Q: What does AM05 give for bcc Sn (Im-3m) (remark: doubtful: it includes the strain energy of another functional's geometry)?
A: The energy relative to the diamond structure is 17.74 meV/atom.